First-principles data

[GGA-PBE] calcite-type FeBO3: net magnetic moment = 0.00 μB per atom
[r²SCAN] Li3Y5W2B20 [Cmmm, No. 65]: net magnetic moment = 0.00 μB per atom